With HSE06, we obtain for the Si-O pair (Si_{Zr}–Oᵢ) in monoclinic zirconium dioxide (space group No. 14) (charge -1, spin 1/2, about C1 symmetry, nucleus: Zr with 8 O at 2.07 to 2.40 Å, 2.26 Å from the atom with the most spin) (remark: this charge is never the stable one; the isotropic part lacks core polarization) a ⁹¹Zr anisotropic hyperfine coupling constant b (A∥ = a + 2b) of 0.38 MHz.